DFT results

Formula, Space group, Case, Theory, Remark, Result
Pd5ZnSe, P4/mmm, "Cl substituting for Se, 1 in 4", MS0, doubtful: it includes the strain energy of another functional's geometry, energy of substitution 2.28 eV
YHfCu4, P4/mmm, -, r2SCAN, -, heat of formation -0.13 eV atom⁻¹
Ba2SrCaO4, "P4/mmm, tetragonal", -, LDA, -, harmonic average of the effective mass of holes over crystal directions 0.786 m0; arithmetic mean of the Voigt and Reuss shear moduli 53.45 GPa; polycrystalline Young's modulus (Hill) 135.1 GPa; Poisson's ratio from the Hill-averaged bulk and shear moduli 0.264; longitudinal acoustic velocity (polycrystalline average) 5.548 km/s; shear sound speed (polycrystalline) 3.143 km/s
KGaPo2(101) slab, "I4/mcm, tetragonal", film 8.2 angstroms in thickness, PBEsol, -, valence band maximum below the vacuum level 4.39 eV
Ag2GaBO4, "I-4, tetragonal", -, MACE-MPA-0 (machine-learned potential), -, heat of formation -1.43 eV atom⁻¹
NbCoAl5, "P4/mmm, tetragonal", "neutral Co-on-Al antisite (11-fold site), simulation box of 28 atoms", r2SCAN, -, mean outward displacement of first-shell atoms from the defect site -0.085 Å; largest atomic shift in the host crystal 0.320 Å
V2Te3, "C2/m, monoclinic", "two-dimensional crystal, 1 ML", HSE06+D3(BJ), -, density of electronic states g(E) within roughly 0.2 eV on either side of the Fermi level 0.291 states/eV per atom
SrRuSb2, "P4/nmm, tetragonal", -, PBEsol, -, average volume per atom 25.6 A^3/atom
In3N2As, "P3m1, trigonal", -, r2SCAN, -, lattice parameter a 3.744 Å; unit-cell edge length c 9.528 Å
BaVNiAs2, I-4m2, -, MACE-MPA-0 (machine-learned potential), -, bulk modulus 71 GPa
Al6C3N2, "R-3m, rhombohedral", "H-for-N substitution, on 1 of 8 sublattice sites", PBE0-1/3, -, calculated width of the largest electronic gap close to E_F 2.406 eV; calculated energy separation between the highest filled and lowest empty states 2.406 eV
MgMnCu2S4, I-42m, -, LDA, -, calculated E_gap 0.00 eV
Bi2Se3, "R-3c, rhombohedral", "Sn-for-Bi substitution, on 1 of 12 sublattice sites", LDA, "doubtful: the moment doesn't fit the electron count, so bands are partly filled on this k-mesh", total spin magnetic moment of the cell 0.551 μB; max. atomic spin moment m_s 0.088 μB
Au2Zn2In(100) slab, "P4/mbm, tetragonal", film 7.8 angstroms in thickness, HISS+SOC, doubtful: it includes the strain energy of another functional's geometry, surface formation energy 0.77 J/m²
La3Pt2NiZn3, "P-62m, hexagonal", "neutral Pt-on-Zn antisite, simulation box of 27 atoms", r2SCAN, -, density of electronic states g(E) within roughly 0.4 eV on either side of the Fermi level 0.615 states/eV per atom
K2PbHfSe4, "P2/m, monoclinic", "neutral K-on-Pb antisite, simulation box of 32 atoms", r2SCAN, doubtful, total spin magnetic moment of the cell 0.471 μB; max. atomic spin moment m_s 0.040 μB
Sc5Sb4S, I4/mmm, "(110) surface, 11.4 Å film", optB88-vdW, -, work function 4.27 eV
Ba3Ir4Ge16, "Fmmm, orthorhombic", "neutral missing Ge atom (site 1 of 4), 46-atom supercell, referenced to the pure elements", rev-vdW-DF2, doubtful: it includes the strain energy of another functional's geometry, ΔE_f 0.53 eV
Hf2MnRh(110) slab, "P4/mmm, tetragonal", film 4.5 angstroms in thickness, HSE06, doubtful, work function 3.94 eV
InAl5P2As4, P1, "neutral As vacancy (site 3 of 4), 24-atom cell, from the pure elements", PBEsol, -, ΔE_f 3.39 eV
CuSbTe, Pnma, -, r2SCAN, without LO-TO splitting, ω_max(Γ) 197 1/cm
Sb6S4Se2Te3, "Cm, monoclinic", -, rVV10, -, heat of formation -0.26 eV atom⁻¹
Sc5GaN6, "C2/m, monoclinic", -, PBEsol, -, heat of formation -1.75 eV atom⁻¹
Hf2Ti4In2C, "I4/mmm, tetragonal", "neutral Ti-on-Hf antisite, simulation box of 36 atoms", r2SCAN, -, density of electronic states g(E) within roughly 0.4 eV on either side of the Fermi level 0.938 states/eV per atom